First-principles data

r2SCAN meta-GGA predicts that V_N[0] in Sc2TiZnN [P4/mmm, No. 123] (calculated in a cell of 30 atoms) has a DOS within ~0.4 eV of EF of 0.612 states/eV per atom.
OFR2 predicts that a neutral O vacancy (next to 1 Fe) in Sr4RuFeO8 [Cmmm] (28-atom cell) has a DOS within ~0.4 eV of EF of 0.250 states/eV per atom, a near-EF spin polarization of -59.84 %, a total magnetization of the cell of 13.9 μ_B and a maximum local spin moment of 3.826 μ_B.
HSE06 hybrid DFT gives the (010) facet of Rh2CuAl8 [C2/m, No. 12] (20.4 Å thick film) (remark: doubtful: it includes the strain energy of another functional's geometry) a surface energy per unit area of 1.17 J m⁻².
r²SCAN+D3(BJ) predicts that a 2D sheet of InAlSe3 [R3m, No. 160] (thickness 1 layer) has a cleaving energy of 0.33 J m⁻².
r²SCAN+D3(BJ)-ATM+SOC predicts that N_i[0] in Ru4Ir [R-3m, No. 166] (35-atom supercell, Ru-rich conditions) has an E_form of 0.47 eV.
GAM predicts that Te substituting for Se (site 3 of 3) in NbMo3S2Se6 [P-6m2] (1 in 18) has a DOS within ~0.4 eV of EF of 0.211 states/eV per atom.
vdW-DF gives LaYAg2 [Fm-3m, No. 225] a DOS within ~0.4 eV of EF of 1.007 states/eV per atom.
r2SCAN meta-GGA gives Hf4TaNbSe6Te6 [P1, No. 1] (remark: doubtful: it includes the strain energy of another functional's geometry) an enthalpy of formation of -1.04 eV atom⁻¹.
r2SCAN meta-GGA predicts that Pb_Bi (site 1 of 2) in Ca8Bi5S [I-4, No. 82] (on 1 of 10 sublattice sites) has a length of lattice vector a of 9.472 angstrom, a cell parameter along the c axis of 9.685 angstrom, a mean distance between the dopant and its 8 nearest neighbours of 3.382 angstrom and a relative variation of the volume per atom of 0.482 %.
r2SCAN meta-GGA gives Bi substituting for Cr in MgCrO3 [R-3] (1 in 8) a length of lattice vector a of 5.041 angstrom, a cell parameter along the c axis of 13.79 angstrom, a mean distance between the dopant and its 6 nearest neighbours of 2.087 angstrom and a relative variation of the volume per atom of 3.571 %.
r²SCAN+rVV10 predicts that the (001) facet of Y4PdNi [C2/c, No. 15] (7.7 Å thick film) has a work function φ of 3.24 eV.
HSE06+D3 gives a 2D sheet of niobium trisulfide-I [P-1, No. 2] (2-layer stack) an EA of 4.12 eV.